Simulation summary

crystal & symmetry & case & method & remark & surface energy γ [J m⁻²] & measured \\
\hline
Co (0001) surface & R-3m & 14.7 Å thick film & r2SCAN & - & 2.27 & Co (phase not stated): mean surface energy 2.282 J/m² (high temperature, printed temperature unit doubtful) \\
Au7Ag6 (10-11) surface & R-3m & 9.3 Å thick film & vdW-DF-C09 & doubtful: it includes the strain energy of another functional's geometry & 1.29 & - \\
K2PuCl6 (001) surface & C2/m & 12.0 Å thick film & r2SCAN & doubtful: it includes the strain energy of another functional's geometry & 0.02 & - \\
Sr2ScZrO6 & P21/c & (010) surface, 8.7 Å film & MACE-MPA-0 (machine-learned potential) & - & 0.75 & - \\
NaAsS2 (001) surface & C2/c & 5.5 Å thick film & PBEsol & - & 0.18 & - \\
La3B2N4 (100) surface & Immm & 3.6 Å thick film & N12 & doubtful: it includes the strain energy of another functional's geometry & 0.90 & - \\
ZrNbGa (100) surface & I4/mmm & 5.7 Å thick film & r2SCAN+SOC & doubtful: it includes the strain energy of another functional's geometry & 2.30 & - \\
Pd2Ni6N (111) surface & Fm-3m & 4.2 Å thick film & SevenNet-l3i5 (machine-learned potential) & - & 1.47 & - \\
Pd8Te (100) surface & I4/mmm & 8.3 Å thick film & HSE06 & doubtful: it includes the strain energy of another functional's geometry & 1.41 & - \\
Zn4O3S (100) surface & I-42m & 7.2 Å thick film & PET-OMat-S (machine-learned potential) & - & 1.40 & - \\
W4MoSi10 (001) surface & C2/m & 14.8 Å thick film & r2SCAN+rVV10 & doubtful: it includes the strain energy of another functional's geometry & 2.61 & - \\
VMoTaO6 (001) surface & P-42_1m & 17.1 Å thick film & PBEsol & - & 2.26 & - \\
Ni3AuSb8 & R-3 & (0001) surface, 3.6 Å film & r2SCAN & - & 0.52 & - \\
Zr2Al3 (100) surface & Fdd2 & 7.2 Å thick film & EAM (force field) & - & 1.05 & - \\
Heusler GdAu2In (110) surface & - & 7.3 Å thick film & HSE06 & doubtful: it includes the strain energy of another functional's geometry & 0.96 & - \\
BaInP (100) surface & Pnma & 7.6 Å thick film & PET-OMat-S (machine-learned potential) & - & 0.61 & - \\
CoNiCu2 & R3m & (11-20) surface, 5.0 Å film & LDA & doubtful: it includes the strain energy of another functional's geometry & 3.00 & - \\
Y3CuGa2Al3 (10-10) surface & P-62m & 17.9 Å thick film & HSE06 & doubtful: it includes the strain energy of another functional's geometry & 1.34 & - \\
MgNb2Ir3 (101) surface & P4/mmm & 11.3 Å thick film & rVV10 & doubtful: it includes the strain energy of another functional's geometry & 2.54 & - \\
Ba2GaSe (001) surface & Cmcm & 9.1 Å thick film & r2SCAN & - & 0.60 & - \\
Pt6Ni5Al (100) surface & C2/m & 19.4 Å thick film & HSE12 & doubtful: it includes the strain energy of another functional's geometry & 1.41 & - \\
LaAuInGa2 & Imm2 & (100) surface, 4.3 Å film & PET-OMat-S (machine-learned potential) & - & 0.78 & - \\
HfTiNbPd (110) surface & P4mm & 6.9 Å thick film & r2SCAN+D3(BJ)-ATM & - & 2.29 & - \\
Ca2RuRhO6 (110) surface & C2/m & 11.9 Å thick film & BEEF-vdW & doubtful: it includes the strain energy of another functional's geometry & 1.48 & - \\
Ti3Pd2 (110) surface & P4/mmm & 6.0 Å thick film & r2SCAN+rVV10 & doubtful: it includes the strain energy of another functional's geometry & 2.10 & - \\
CsCo2S2 & I4/mmm & (100) surface, 3.7 Å film & r2SCAN & doubtful: it includes the strain energy of another functional's geometry & 0.59 & - \\
Pd2Al (001) surface & Pnma & 3.9 Å thick film & r2SCAN+rVV10 & - & 2.06 & - \\
V2IrC (11-20) surface & P6_3/mmc & 7.1 Å thick film & vdW-DF-C09 & doubtful: it includes the strain energy of another functional's geometry & 3.83 & - \\
Y3Ag8 (001) surface & C2/m & 10.9 Å thick film & PBEsol & - & 1.26 & - \\
PbCd2SeTe2 (010) surface & Cm & 9.0 Å thick film & PBEsol & - & 0.23 & - \\
Ba2MgSO6 (110) surface & Fm-3m & 11.0 Å thick film & PBEsol & - & 1.04 & - \\
FrK2As (110) surface & Fm-3m & 11.7 Å thick film & r2SCAN & - & 0.26 & - \\